First-principles data

A (100)-oriented surface of V7Rh in I4/mmm (8.4 Å thick film) was studied in PBEsol, where its near-Fermi-level density of states (DOS, window half-width ≈ 0.2 eV) equals 1.097 states/eV per atom.
Within r2SCAN, a (100)-oriented surface of La3Ni2Ge2 in Immm (10.6 Å thick film) is found to have a near-Fermi-level density of states (DOS, window half-width ≈ 0.2 eV) of 0.676 states/eV per atom.
Within rev-vdW-DF2, a (101)-oriented surface of ZrW4Mo5 in P4/mmm (9.3 Å thick film) is found to have a near-Fermi-level density of states (DOS, window half-width ≈ 0.2 eV) of 0.900 states/eV per atom.
Within HSE06, a (0001)-oriented surface of Pt7Au2 in P-31m (13.7 Å thick film) is found to have a near-Fermi-level density of states (DOS, window half-width ≈ 0.2 eV) of 0.772 states/eV per atom.
Within r²SCAN+SOC, LaZnAl in C2/m is found to have a near-Fermi-level density of states (DOS, window half-width ≈ 0.2 eV) of 0.415 states/eV per atom.
Within PBEsol+SOC, the (001) surface of Ga2Al in P4/mmm (6.1 Å film) is found to have a near-Fermi-level density of states (DOS, window half-width ≈ 0.2 eV) of 0.447 states/eV per atom.
Within PBEsol, a (010)-oriented surface of La8Ag2Al in C2/m (7.7 Å thick film) (remark: doubtful: the cells may differ in a second way, such as a distortion that only some of them made, so their differences needn't come from the stated change) is found to have a near-Fermi-level density of states (DOS, window half-width ≈ 0.2 eV) of 1.440 states/eV per atom.
Within r2SCAN, a film with its surfaces parallel to the (001) planes of Co2Pt (thickness t ≈ 11 Å) is found to have a near-Fermi-level density of states (DOS, window half-width ≈ 0.2 eV) of 0.835 states/eV per atom and a largest on-site spin moment of 2.127 μB.
The (100) surface of ScNbSi in P4/nmm (9.6 Å film) was studied in TASK, where its near-Fermi-level density of states (DOS, window half-width ≈ 0.2 eV) equals 0.932 states/eV per atom.
CoAl5 in P-3m1 was studied in HISS, where its near-Fermi-level density of states (DOS, window half-width ≈ 0.2 eV) equals 0.330 states/eV per atom.
Within PBEsol, a (100)-oriented surface of W7Mo5 in C2/m (6.7 Å thick film) is found to have a near-Fermi-level density of states (DOS, window half-width ≈ 0.2 eV) of 0.932 states/eV per atom.
Within PBEsol, a (100)-oriented surface of LiCe2O3H in Immm (6.9 Å thick film) is found to have a near-Fermi-level density of states (DOS, window half-width ≈ 0.2 eV) of 1.538 states/eV per atom, a spin polarization around the Fermi energy of 90.66 % and a largest on-site spin moment of 0.820 μB.